Co2AlSi2 [P-3m1] (+1.5% biaxial strain in the (10-10) plane) was studied in GGA-PBEsol, where its D(E) averaged from about 0.2 eV below to about 0.2 eV above E_F equals 0.295 states/eV per atom, its E_strained − E_unstrained equals 6.956 meV/atom and its mean in-plane normal stress in the tension-positive convention equals 5.999 GPa. HgLaSbO [P4/nmm, No. 129] (on the lattice of LaHgAsO) was studied in GGA-PBEsol, where its D(E) averaged from about 0.2 eV below to about 0.2 eV above E_F equals 0.043 states/eV per atom. Zr₂BaAs₂ [I4/mmm, No. 139] was studied in OFR2, where its D(E) averaged from about 0.2 eV below to about 0.2 eV above E_F equals 0.792 states/eV per atom. Within r²SCAN+SOC, MoRu₄Nb₃ [P4/mmm, No. 123] (on the lattice of Nb3W4Mo) is found to have a D(E) averaged from about 0.2 eV below to about 0.2 eV above E_F of 1.515 states/eV per atom. Sn₂Ru [I4/mcm, No. 140] was studied in r²SCAN, where its D(E) averaged from about 0.2 eV below to about 0.2 eV above E_F equals 0.577 states/eV per atom, its polarization-averaged intraband plasma energy equals 5.526 eV, its in-plane Drude plasma frequency equals 5.898 eV, its intraband plasma energy for polarisation parallel to the c axis equals 4.692 eV, its mean ρ_0 × λ over crystal directions equals 10.97 10⁻¹⁶ Ω m² and its (ρλ)_ab equals 10.00 10⁻¹⁶ Ω m². Within GGA-PBEsol, SnCo₂Mn [Fm-3m, No. 225] (+1.12% shear strain between [110] and [001]) is found to have a D(E) averaged from about 0.2 eV below to about 0.2 eV above E_F of 0.331 states/eV per atom, an average v_F of 5.296 10⁵ m/s, a spin polarization near the Fermi level of 82.00 %, a maximum site-projected spin moment of 3.142 μB, an E_strained − E_unstrained of 0.613 meV/atom and a τ of 1.365 GPa. As measured, unstrained SnCo2Mn (L2_1, Fm-3m) has an ordered moment of 3.6 μB (for Mn). trigonal BaSi₂ [P-3m1, No. 164] (-1.6% uniaxial strain along [11-20]) was studied in rMS-RPBEl, where its D(E) averaged from about 0.2 eV below to about 0.2 eV above E_F equals 0.270 states/eV per atom, its average v_F equals 5.630 10⁵ m/s, its E_strained − E_unstrained equals 1.995 meV/atom and its σ_uniaxial (tensile > 0) equals -1.579 GPa. Within r²SCAN+SOC, Y₂AsO₂ [I4/mmm, No. 139] is found to have a D(E) averaged from about 0.2 eV below to about 0.2 eV above E_F of 0.151 states/eV per atom. Within r²SCAN, Bi₂InAu₃ [I4/mmm, No. 139] (remark: doubtful) is found to have a D(E) averaged from about 0.2 eV below to about 0.2 eV above E_F of 0.462 states/eV per atom. Within GGA-PBEsol, CoLaP [I4₁md, No. 109] (+0.8% biaxial strain in the (001) plane) is found to have a D(E) averaged from about 0.2 eV below to about 0.2 eV above E_F of 1.023 states/eV per atom, an E_strained − E_unstrained of 1.404 meV/atom and a mean in-plane normal stress in the tension-positive convention of 1.470 GPa. FeSrN [P4/nmm, No. 129] was studied in HSE12s, where its D(E) averaged from about 0.2 eV below to about 0.2 eV above E_F equals 0.316 states/eV per atom, its spin polarization near the Fermi level equals 34.93 % and its maximum site-projected spin moment equals 3.196 μB. L12 Ni3Ge [Pm-3m] was studied in LDA (remark: doubtful: the average over energy may be far from the value at the Fermi level itself, and can even change the other way), where its D(E) averaged from about 0.2 eV below to about 0.2 eV above E_F equals 0.563 states/eV per atom.